Calculated properties

Q: What does v2-sregTM give for Sb substituting for Te (site 3 of 4) in Cd5ZnTe6 (space group R3) (1 in 12) (remark: doubtful: the moment doesn't fit the electron count, so bands are partly filled on this k-mesh)?
A: The net spin magnetisation per cell is 0.518 μB and the highest spin magnetic moment among all atomic sites is 0.086 μB.

Q: What does PBEsol give for the Hf₅NbIn₂(1 0 0) surface (space group #139) (4.3 Å film)?
A: The D(E) averaged from about 0.2 eV below to about 0.2 eV above EF is 1.100 states/eV per atom.

Task: estimate the r2SCAN result for VRu5 (space group P1).
Answer: average volume per atom 14 Å³ per atom

Task: estimate the PBEsol result for Ni₁₅Sn₄Sb (space group #123).
Answer: bulk modulus 192 GPa